DFT results

ordered Mg0.5Cd0.5S0.75Se0.25 (P4/mmm, tetragonal) | r²SCAN | elastic stiffness constant C44: 43.44 GPa | Poisson's ratio (Voigt–Reuss–Hill average): 0.264 | polycrystalline longitudinal elastic wave velocity vl: 5.412 km/s | polycrystalline transverse sound velocity: 3.064 km/s | Debye temperature from elastic constants: 374.9 K
MgZnPbMnO6 (R3) | PBEsol | elastic stiffness constant C44: 69.95 GPa | maximum phonon frequency at Γ (simulation cell): 613.9 cm^-1 | max. atomic spin moment ms: 2.671 Bohr magnetons | magnetocrystalline anisotropy energy (positive for an easy axis): 0.001 meV per atom | magnetocrystalline anisotropy constant K (K > 0 for an easy axis): 0.015 MJ/m³ | orbital magnetic moment of the most magnetic element: -0.027 Bohr magnetons
InCo2Ta (Fm-3m, cubic) | PBEsol | elastic stiffness constant C44: 116.0 GPa | max. atomic spin moment ms: 0.997 Bohr magnetons | Poisson's ratio (Voigt–Reuss–Hill average): 0.307
Ca3PClBr2 (P4/mmm, tetragonal) | r²SCAN | elastic stiffness constant C44: 20.40 GPa | Poisson's ratio (Voigt–Reuss–Hill average): 0.225 | polycrystalline longitudinal elastic wave velocity vl: 5.168 km/s | polycrystalline transverse sound velocity: 3.078 km/s | Debye temperature from elastic constants: 333.9 K